Simulation summary

gallium arsenide, nearest-neighbor B_Ga–V_As pair, charge 0, spin 1/2, about Cs symmetry, nucleus: As with 4 Ga at 2.44 to 2.50 Å, 6.59 Å from the atom with the most spin, mean of 2 alike; DD-PBE0 on HSE06 geometries (remark: this charge is never the stable one); CQ(⁷⁵As) -23.1 MHz; atomic spin population (Voronoi partitioning) 0.006 electrons
reaction Ru(C6H6)(chd)* + O* → Ru(cyclo[CH2CHCHCHCHCH])(C6H6)* + OH* on Ru(10-11), chd: 1,3-cyclohexadiene; harmonic transition-state theory on RPBE//rev-vdW-DF2; common logarithm of the rate constant of the forward reaction in s⁻¹ per site, at 200 °C and unit coverages -12.9; common logarithm of the rate constant of the forward reaction in s⁻¹ per site, at 300 °C and unit coverages -8.2; common logarithm of the rate constant of the forward reaction in s⁻¹ per site, at 400 °C and unit coverages -4.9
Ge on Si's site near the interface of pseudomorphic Si0.75Ge0.25 on Si(001), 0.7 Å into the Si from interface 1, at a site bonded to 4 Si, Fermi level at the VBM of Si0.75Ge0.25, against Ge and Si; DFT-r2SCAN (remark: one site in one model; not checked against measurements); formation energy of the defect with charge q = 0 0.03 eV
first transition state in the aqueous cleavage of the Hf-O bond of Hf(OH)3-OY(OH)2(H2O) (a cluster model of doped or mixed HfO2) by HF with H3O⁺, 3 further explicit waters, etchant at 1 mol/L, its parts already together, a path on which the metal first binds the new group; at this point: Hf-F forms; B3LYP-D4/C-PCM; modulus of the imaginary frequency ωi 78 cm-1
Al(N(CH3)2)3 adsorbed on Al/Sc-terminated Al3Sc(111) precovered with 7.9 Br per nm², 2.03 nm² cell; r2SCAN+rVV10//rev-vdW-DF2 (remark: the same calculation in rev-vdW-DF2 missed its lab check on clean surfaces); adsorption energy ΔE_ads (exothermic negative) -0.77 eV
cubic BN (F-43m) with Si on 6.25% of the N sites (5.3×10²¹ cm⁻³), periodic array of neutral dopants, at the undoped r2SCAN lattice, site symmetry -43m, no spin-orbit coupling; LAK on r2SCAN geometries (remark: not checked against measurements; another form is close in energy, and other methods may prefer it; its carriers are neither clearly free nor bound; the valence band edge is ill-defined); shift due to doping of the lowest-energy majority-spin level arising from the splitting of the valence band maximum (VBM) -0.802 eV; spectral weight of the lowest majority-spin VBM-derived level 56 %; doping-induced shift of the second-lowest level of the split valence band edge (majority spin) 1.888 eV; spectral weight of the second-lowest majority-spin level derived from the valence-band edge 37 %
Cl⁻-induced Zr–O bond scission in the ZrO2 model cluster Zr(OH)3-OZr(OH)3 in water, 3 further explicit waters, etchant at 1 mol/L, a path on which the metal first binds the new group; LC-ωPBE-D3(BJ)/SMD//B3LYP-D4 (remark: this method missed its lab check; includes the metal's uptake of water; the metal may hold too few waters; forms with a further bridge, which can be much lower, were left out); G(TS1) − G(separated reactants) for Zr–Cl formation at 25 °C -45.1 kJ/mol
interstitial H near the interface of amorphous HfO2 on monolayer WSe2, 0.4 Å into the monolayer WSe2 from interface 2, bonded to 1 O at charge +1, bonded to 2 Hf at charge -1; r2SCAN+rVV10 (remark: one site in one model; its depth differs with its charge; the same calculation in HSE06 missed its lab check); effective correlation energy U for defect charge q = 0 -3.16 eV
rhodium silicide in Pnma, vacancy-mediated migration of Cu, on Rh's site, paired with a vacancy of Rh, axes b < a < c; DFT-r2SCAN (remark: this method missed its lab check; an upper bound); extrinsic diffusion activation energy (fixed vacancy concentration) 2.63 eV
Sb at an Ti site in a-Ti35Al15N50, mean over sites; RPBE on r2SCAN geometries (remark: not checked against measurements; a learned potential made the glass; some hops don't start from their lowest state; only 1 site gave a value; sites were chosen for an easy hop of the host's atom); energy gained on bringing a Ti vacancy from far away to a neighbouring site 0.42 eV; ΔQ relative to Ti self-diffusion (ΔEm − Eb, vacancy mechanism, Eb > 0 for attraction) -0.62 eV
monoclinic gallium oxide, Mn_Ga, octahedral Ga site, charge +1, 3 unpaired electrons, no free-carrier scattering, 1e20 defects/cm³, averaged over directions; HSE06 (partly with r2SCAN force constants) + T-matrix and Boltzmann transport (remark: the same calculation in r2SCAN missed its lab check on dopants that give free carriers; the defect's scattering is probably a little low; leaves out scattering by the defect's spin or reorientation; probably a little high, from the phonon mesh); phonon thermal conductivity degradation (T = 300 K) 4.4 %; 300 K thermal resistivity rise due to defects 2.9 m K/kW
aqueous oxidation of the Si-Si bond of Si(OH)-Si at a corner of a ten-atom cage cut from silicon and capped with H, as on a (111) face (a cluster model of silicon) by peracetic acid with HF, 3 further explicit waters, etchant at 1 mol/L, its parts already together, multistep oxidation; PBE0-D3(BJ)/SMD//B3LYP-D4 (remark: this method missed its lab check); ΔG of the reactant complex vs. separated reactants (25 °C) 10.1 kJ/mol; G(TS1) − ΣG(isolated reactants) at 25 °C (Si–O bond formation and 2 H transfers) 75.4 kJ/mol; relative Gibbs energy of the intermediate adduct (25 °C, separated reactants taken as zero) 63.7 kJ/mol; free energy of the second transition state (formation of the Si-O bond with cleavage of the Si-Si and O-O bonds) with respect to the isolated reactants at 25 °C 76.9 kJ/mol; Gibbs free energy of the product complex relative to the separated reactants at 25 °C -466.8 kJ/mol